DFT results

amorphous In-Ga-Zn oxide (In:Ga:Zn = 3:1:2), Ga atom (bonded to 4 O; 3.42 Å from the defect) at an O vacancy holding two H (charge +2; as one H on metal and a hydroxyl; the missing O was bonded to 4 In; nearest metals In at 2.0 Å, In at 2.2 Å, In at 2.3 Å, In at 2.5 Å and Ga at 3.5 Å)
functional: DFT (r2SCAN)
remark: such values missed their lab check; a learned potential made the glass; includes a lasting rearrangement of the glass
⁷¹Ga QCC (C_Q): 25.9 MHz
electric field gradient asymmetry parameter: 0.52

a-InGaZnO4 (cooling rate 270 K/ps), Ga atom (bonded to 5 O; 3.36 Å from the defect) at interstitial H (charge -1; as H on metal; nearest metals Ga at 1.5 Å, Zn at 2.5 Å, In at 2.6 Å, Zn at 2.9 Å and In at 3.3 Å)
functional: HSE06 on r2SCAN geometries
remark: such values missed their lab check; a learned potential made the glass; usually not the lowest form at this charge
⁷¹Ga QCC (C_Q): 11.8 MHz